At the PBEsol level, the band of the N-C stretch of CH3 bonded to N (mixed with the N-C stretch of CH2 bonded to C and N; skeletal bend at Hf bonded to three N and O; the higher in wavenumber of 2 such; 2 modes per cell) at the reacting site after the step O-H* + Hf(NEtMe)4 → O-Hf(NEtMe)3* + HNEtMe on 2×1-reconstructed (100) face of silicon with each row consisting of identically oriented OH–Si–Si–H dimers (simulation cell of 1.2 nm²) (remark: the product may have lower forms) shows a mean length of the stretching bonds of 1.448 Å.
At the rev-vdW-DF2 level, the band of the Si-O stretch of O bonded to Hf and Si (mixed with the Hf-O stretch of O bonded to Hf and Si; one mode per cell) at the reacting site after the step O-HfCl3* + H2O → O-HfCl2(OH)* + HCl (earlier: HfCl4 binds at O-H and loses Cl as HCl) on hydroxylated (101) face of α-cristobalite SiO2 with 4.9 OH nm⁻² present as single silanols (simulation cell of 1.6 nm²) (remark: the product may have lower forms) shows a mean length of the stretching bonds of 1.634 Å.
At the r2SCAN+rVV10 level, the band of the antisymmetric Si-C stretch of CH3 bonded to Si (mixed with the rock of CH3 bonded to Si; 2 modes per cell) at the reacting site after the step O-H* + SiMe3Cl → O-SiMe3* + HCl on hydroxylated α-Al2O3(0001) (15.3 bridging OH/nm²) (simulation cell of 1.4 nm²) (remark: the product may have lower forms) shows a mean length of the stretching bonds of 1.881 Å, a Cartesian force constant between the bond's two atoms (along the bond) of 13.8 eV/Å² and a share of the named motion in the band of 55 %.
At the PBEsol level, the band of the Mo-C stretch of C bonded to Mo and O (the lower in wavenumber of 2 such; one mode per cell) at the reacting site after the step Mo(CO)6 → Mo(CO)5* + CO on β-Si3N4(0001) with 6.0 NH2/nm² and 6.0 NH/nm² (simulation cell of 1.5 nm²) (remark: the product may have lower forms) shows a mean length of the stretching bonds of 2.003 Å.
According to PBEsol, the band of the Hf-Cl stretch of Cl bonded to Hf (2 modes per cell) at the reacting site after the step O-H* + HfCl4 → O-HfCl3* + HCl on HfO2(001) (monoclinic, hydroxylated, 7.6 bridging OH/nm²) (simulation cell of 1.1 nm²) (remark: the product may have lower forms) has a mean length of the stretching bonds of 2.387 Å.